## a-In-Zn-O (cation ratio In:Zn = 1:2), defect-free, quenched sample 3
HSE06 ΔSCF on r²SCAN geometries results
remark: such values missed their lab check; a learned potential made the glass
change in the mean binding-energy difference O 1s less In 3d (relative to crystalline In2O3): -0.04 eV
change in the mean binding-energy difference O 1s less Zn 2p (relative to crystalline ZnO): -0.40 eV